First-principles data

With hybrid DFT (HSE06), we obtain for BaGeF6 (space group R-3m) a calculated lowest direct bandgap of 8.80 eV and a calculated band gap with SOC of 8.64 eV.

Calculations on Ba2AuP3 (space group P2_1/c) with hybrid DFT (HSE06) yield a calculated lowest direct bandgap of 0.97 eV, a calculated band gap with SOC of 0.88 eV and a calculated direct band gap with SOC of 0.96 eV.

With hybrid DFT (HSE06), we obtain for scheelite-type KRuO4 a calculated lowest direct bandgap of 1.77 eV.

Calculations on Tl3CdNp2O9 (space group P-3m1) with hybrid DFT (HSE06) yield a calculated lowest direct bandgap of 1.80 eV.

Calculations on KBaAsS3 (space group P2_1/c) with hybrid DFT (HSE06) yield a calculated lowest direct bandgap of 3.05 eV and a calculated band gap with SOC of 2.99 eV.

With hybrid DFT (HSE06), we obtain for KAgY2F8 (space group Pmmm) a calculated lowest direct bandgap of 5.51 eV, a calculated band gap with SOC of 5.37 eV and a calculated direct band gap with SOC of 5.37 eV.

Calculations on Ba2NpS4 (space group Pbam) with hybrid DFT (HSE06) yield a calculated lowest direct bandgap of 2.47 eV.

With r2SCAN+rVV10, we obtain for RbBiCu2Cl6 (space group R-3) a calculated lowest direct bandgap of 2.31 eV and a calculated band gap with SOC of 1.46 eV.